Computed values

| Crystal | Case | Theory | Remark | Mean initial-state ΔE_B(O 1s) relative to the same atoms with no defect [eV] |
|---|---|---|---|---|
| a-InGaZnO₄ (low density, 4.75 g/cc) | 10 O atoms (those within 4 Å of the defect) at interstitial H (charge -1; as H on metal; nearest metals In at 1.7 Å, Zn at 2.8 Å, Ga at 3.6 Å and Ga at 3.8 Å) | DFT-r2SCAN | not checked against measurements; a learned potential made the glass; usually not the lowest form at this charge; without the cell's charged background, about 0.2 eV higher per unit of positive charge | -0.17 |
| amorphous In-Ga-Zn-O (In:Ga:Zn = 1:1:2) | 14 O atoms (those within 4 Å of the defect) at an O vacancy holding one H (charge +1; as H on metal; the missing O was bonded to 1 In, 1 Ga and 2 Zn; nearest metals Zn at 1.6 Å, In at 2.0 Å, Ga at 2.5 Å, Zn at 3.1 Å and Zn at 3.3 Å) | DFT-r2SCAN | not checked against measurements; a learned potential made the glass; includes a lasting rearrangement of the glass; without the cell's charged background, about 0.2 eV higher per unit of positive charge | 0.10 |